Calculated properties

[DFT-HSE06] extra H atom at the dangling bond of a C atom bound to three Si atoms in the vicinity of the Al₂O₃/4H-SiC(0001) interface, 1.1 Å into the 4H-SiC from interface 2, the C face, (000-1), of 4H-SiC against Al2O3 (remark: one site in one model; a lower structure may be missing; this method missed its lab check): binding energy (positive if bound) relative to interstitial H 4.8 Å into the 4H-SiC (Fermi level at the VBM of 4H-SiC) = 2.53 eV, binding energy (positive if bound) relative to interstitial H 4.8 Å into the 4H-SiC (Fermi level at mid-gap of 4H-SiC) = 3.79 eV, binding energy (positive if bound) relative to interstitial H 4.8 Å into the 4H-SiC (Fermi level at the CBM of 4H-SiC) = 1.08 eV